Simulation summary

1. Pa-3 CuS2(110) on Ama2 Sr2SnS4(010): r2SCAN+rVV10 with HSE06 band edges (remark: this method failed a lab check: a barrier's change between two metals on one substrate) barrier height ΦBn 2.49 eV, barrier height ΦBp 1.10 eV